DFT results

A Zn atom (neighbours O at 1.92, 1.96 and 1.99 Å; H at 1.77 Å; nearest metal Zn at 2.80 Å; 1.77 Å from the defect) at an O vacancy holding one H (charge +1; as H on metal; the missing O was bonded to 1 In and 2 Zn; nearest metals Zn at 1.8 Å, Zn at 1.9 Å, In at 2.0 Å, In at 3.2 Å and In at 3.7 Å) in amorphous In-Zn mixed oxide with a molar In-to-Zn ratio of 5:1 was studied in HSE06 ΔSCF on r2SCAN geometries (remark: not checked against measurements; a learned potential made the glass; without the cell's charged background, about 0.2 eV higher per unit of positive charge), where its core-level Zn 2p binding-energy shift (relative to its element's mean in the defect-free film) equals 0.43 eV.

Within LAK ΔSCF on r2SCAN geometries, a Zn atom (neighbours O at 1.89, 1.95 and 2.02 Å; H at 1.71 Å; nearest metal Zn at 2.86 Å; 1.71 Å from the defect) at interstitial H (charge -1; as H on metal; nearest metals Zn at 1.7 Å, Zn at 1.8 Å, Zn at 1.9 Å, Zn at 2.4 Å and Ga at 3.1 Å) in amorphous In-Ga-Zn-O (In:Ga:Zn = 1:3:6) (remark: not checked against measurements; a learned potential made the glass; usually not the lowest form at this charge; includes a lasting rearrangement of the glass; without the cell's charged background, about 0.2 eV higher per unit of positive charge) is found to have a core-level Zn 2p binding-energy shift (relative to its element's mean in the defect-free film) of 0.21 eV.

A Zn atom (with a share of the trapped electrons; neighbours O at 1.98, 2.04 and 2.13 Å; nearest metal Ga at 2.56 Å; 1.64 Å from the defect) at an O vacancy with one H 2.1 Å away (charge -1; as H on metal; the missing O was bonded to 1 Ga and 2 Zn; the metals nearest to the vacant site are Ga at 1.5 Å, Zn at 1.6 Å, Zn at 1.9 Å, Ga at 3.3 Å and Zn at 3.4 Å) in amorphous In-Ga-Zn-O (In:Ga:Zn = 1:1:4) was studied in LAK ΔSCF on r2SCAN geometries (remark: not checked against measurements; a learned potential made the glass; it may ionize in a larger cell; metals trap two of the electrons, and in HSE06 such forms are almost never as stable as charge +1; without the cell's charged background, about 0.2 eV higher per unit of positive charge), where its core-level Zn 2p binding-energy shift (relative to its element's mean in the defect-free film) equals 0.15 eV.

Within LAK ΔSCF on r2SCAN geometries, a Zn atom (with a share of the trapped electrons; neighbours O at 1.92, 1.98 and 2.10 Å; nearest metal Zn at 2.39 Å; 1.83 Å from the defect) at an O vacancy (charge 0; the missing O was bonded to 1 In and 3 Zn; nearest metals Zn at 1.7 Å, Zn at 1.8 Å, In at 2.2 Å, Zn at 2.7 Å and In at 3.0 Å) in amorphous In-Zn mixed oxide with a molar In-to-Zn ratio of 1:2 (remark: not checked against measurements; a learned potential made the glass; it may ionize in a larger cell; includes a lasting rearrangement of the glass) is found to have a core-level Zn 2p binding-energy shift (relative to its element's mean in the defect-free film) of -0.24 eV.

Within r2SCAN ΔSCF, a Zn atom (with a share of the trapped electrons; neighbours O at 1.92, 2.01 and 2.01 Å; nearest metal In at 2.52 Å; 1.91 Å from the defect) at an O vacancy with one H 3.5 Å away (charge -1; as H on metal; the missing O was bonded to 1 In and 3 Zn; the metals nearest to the vacant site are In at 1.6 Å, Zn at 1.9 Å, Zn at 2.6 Å, Zn at 2.6 Å and Zn at 3.0 Å) in amorphous In-Zn mixed oxide with a molar In-to-Zn ratio of 1:5 (remark: not checked against measurements; a learned potential made the glass; metals trap two of the electrons, and in HSE06 such forms are almost never as stable as charge +1; includes a lasting rearrangement of the glass; without the cell's charged background, about 0.2 eV higher per unit of positive charge) is found to have a core-level Zn 2p binding-energy shift (relative to its element's mean in the defect-free film) of 0.40 eV.

Within r2SCAN ΔSCF, a Zn atom (neighbours O at 1.96, 2.00 and 2.03 Å; H at 1.57 Å; nearest metal Zn at 2.72 Å; 1.57 Å from the defect) at an O vacancy with one H 2.3 Å away (charge +1; as H on metal; the missing O was bonded to 1 In, 1 Ga and 2 Zn; the metals nearest to the vacant site are Ga at 2.0 Å, Zn at 2.2 Å, Zn at 2.4 Å, In at 3.0 Å and Ga at 3.1 Å) in a-InGaZnO4 (remark: not checked against measurements; a learned potential made the glass; without the cell's charged background, about 0.2 eV higher per unit of positive charge) is found to have a core-level Zn 2p binding-energy shift (relative to its element's mean in the defect-free film) of 0.10 eV.

The nearest metal to an H on metal at an O vacancy holding two H (charge 0) in amorphous In-Ga-Zn-O (In:Ga:Zn = 1:1:2) was studied in r2SCAN ΔSCF (remark: not checked against measurements; a learned potential made the glass; some sites include a lasting rearrangement of the glass), where its core-level Zn 2p binding-energy shift (relative to its element's mean in the defect-free film, highest of 7 sites where that is Zn) equals 0.48 eV and its scatter (1σ) of the core-level Zn 2p binding-energy shift (over 7 sites where that is Zn) equals 0.35 eV.